Al4Cu3AgO8 (R-3m, #166) | hybrid DFT (HSE06) | computed band gap 3.26 eV
ZnNa2O2 (P21/c, #14) | DFT (r2SCAN) | density 3.68 g/cm³ | energy above competing phases -4 meV/atom | cohesive energy 3.40 eV/atom
TlMgF3 (Pm-3m) | r²SCAN+rVV10 | density 7.13 g/cm³ | energy above competing phases -4 meV/atom | cohesive energy 4.46 eV/atom
CuHf2B3 (0001) (P-3m1, #164) | DFT (r2SCAN) | work function 3.48 eV